Simulation summary

When SnMnSe₄ in C2/m, no. 12 is calculated with HSE06, the mean density of states in a window of roughly ±0.2 eV centred on E_F is 0.089 states/eV per atom, the spin polarization ratio near the Fermi energy is 82.37 % and the maximum local spin moment is 3.812 μB. We ran HSE06 on a (100) slab of Ca₄Sr₈Ba (about 7 Å thick (on the ordered crystal's own axes), with Li for the outermost Ca) (remark: doubtful) and found that its mean density of states in a window of roughly ±0.2 eV centred on E_F is 0.847 states/eV per atom. We ran optB88-vdW on Ga₂BaGe₂ in Cmcm, no. 63 and found that its mean density of states in a window of roughly ±0.2 eV centred on E_F is 0.158 states/eV per atom. When SnVSSe₃ in Pm, no. 6 is calculated with BEEF-vdW, the mean density of states in a window of roughly ±0.2 eV centred on E_F is 0.452 states/eV per atom, the spin polarization ratio near the Fermi energy is 59.88 % and the maximum local spin moment is 1.032 μB. When Pd₂Ti in I4/mmm, no. 139 is calculated with PBEsol, the mean density of states in a window of roughly ±0.2 eV centred on E_F is 0.681 states/eV per atom and the mean Fermi velocity ⟨v_F⟩ is 3.352 10⁵ m/s. When the (010) surface of Y₆CSe₅ in C2/m, no. 12 (11.9 Å film) is calculated with HSE06, the mean density of states in a window of roughly ±0.2 eV centred on E_F is 0.566 states/eV per atom. When the (010) surface of Cd₂SSe in Pmmn, no. 59 (11.0 Å film) is calculated with LDA, the mean density of states in a window of roughly ±0.2 eV centred on E_F is 0.211 states/eV per atom. When the (100) surface of LaTeSe₂O in P4/nmm, no. 129 (4.1 Å film) is calculated with r2SCAN, the mean density of states in a window of roughly ±0.2 eV centred on E_F is 0.202 states/eV per atom. We ran HSE12s on the (100) surface of Zn₃Zr₂ in Fdd2, no. 43 (9.3 Å film) and found that its mean density of states in a window of roughly ±0.2 eV centred on E_F is 0.978 states/eV per atom. When the (001) surface of RhIr₂ in I4₁/amd, no. 141 (22.9 Å film) is calculated with HSE06, the mean density of states in a window of roughly ±0.2 eV centred on E_F is 0.830 states/eV per atom. We ran r2SCAN on the (100) surface of CeRh2B2C in I4/mmm (5.7 Å film) (remark: doubtful: the average over energy may be far from the value at the Fermi level itself, and can even change the other way) and found that its mean density of states in a window of roughly ±0.2 eV centred on E_F is 1.495 states/eV per atom. We ran r2SCAN on the (001) surface of ZrCoGe in P4/nmm (19.2 Å film) and found that its mean density of states in a window of roughly ±0.2 eV centred on E_F is 0.707 states/eV per atom. We ran HSE06 on the (100) surface of Sc5SiTe4 in I4/m (4.5 Å film) and found that its mean density of states in a window of roughly ±0.2 eV centred on E_F is 0.398 states/eV per atom. We ran r2SCAN on the (110) surface of AgAuTa in P4/nmm, no. 129 (8.1 Å film) and found that its mean density of states in a window of roughly ±0.2 eV centred on E_F is 0.632 states/eV per atom. When the (110) surface of Al₂IrV in Fm3̄m, no. 225 (8.5 Å film) is calculated with HLE17, the mean density of states in a window of roughly ±0.2 eV centred on E_F is 0.536 states/eV per atom, the spin polarization ratio near the Fermi energy is -3.25 % and the maximum local spin moment is 2.967 μB. We ran r2SCAN on the (100) surface of NpAsS in P4/nmm, no. 129 (3.8 Å film) and found that its mean density of states in a window of roughly ±0.2 eV centred on E_F is 0.350 states/eV per atom, its spin polarization ratio near the Fermi energy is 76.14 % and its maximum local spin moment is 3.529 μB. When the (10-10) surface of Fe3As in P63/mmc (4.3 Å film) is calculated with mBEEF, the mean density of states in a window of roughly ±0.2 eV centred on E_F is 0.577 states/eV per atom, the spin polarization ratio near the Fermi energy is -33.39 % and the maximum local spin moment is 2.711 μB. When Sr2IrCuO6 in I4/m is calculated with r2SCAN (remark: not the ground state), the mean density of states in a window of roughly ±0.2 eV centred on E_F is 0.201 states/eV per atom, the spin polarization ratio near the Fermi energy is -3.86 % and the maximum local spin moment is 1.294 μB. We ran BEEF-vdW on Pt₄IrSc₅ in P4/mmm, no. 123 and found that its mean density of states in a window of roughly ±0.2 eV centred on E_F is 0.599 states/eV per atom. We ran PBEsol on the (110) surface of AlInScY in F4̄3m, no. 216 (7.5 Å film) and found that its mean density of states in a window of roughly ±0.2 eV centred on E_F is 1.169 states/eV per atom. We ran HISS on the (100) surface of Cu₂Ac₂O₅ in C2/m, no. 12 (12.7 Å film) and found that its mean density of states in a window of roughly ±0.2 eV centred on E_F is 0.142 states/eV per atom. We ran PBEsol on the (010) surface of AlCoNb in Pnma, no. 62 (3.9 Å film) and found that its mean density of states in a window of roughly ±0.2 eV centred on E_F is 0.886 states/eV per atom. We ran r2SCAN on the (001) surface of Al₅V₄ in I4/mmm, no. 139 (5.3 Å film) and found that its mean density of states in a window of roughly ±0.2 eV centred on E_F is 0.907 states/eV per atom. We ran r2SCAN+SOC on the (100) surface of PtLaGe₃ in I4mm, no. 107 (6.7 Å film) and found that its mean density of states in a window of roughly ±0.2 eV centred on E_F is 0.472 states/eV per atom.